r²SCAN run on Ni2CoW(100) slab (space group I4/mmm), 7.0 Å thick film (remark: doubtful: the cells may be in different spin or electronic states, so their differences needn't come from the stated change) finished: work function = 4.89 eV